Calculated properties

compound	space group	functional	result
monoclinic Y2CoGa	P21/m	r²SCAN	electrons per atom (filled shells, Ga 4p) 2.5; band centre from the Fermi level (filled shells, Ga 4p) -1.94 eV
monoclinic Sr2AcPaN4	P2/m	r²SCAN	electrons per atom (filled shells, Pa 5f) 1.5; band centre from the valence band top (filled shells, Pa 5f) -1.26 eV; electrons per atom (filled shells, N 2p) 4.1; band centre from the valence band top (filled shells, N 2p) -1.55 eV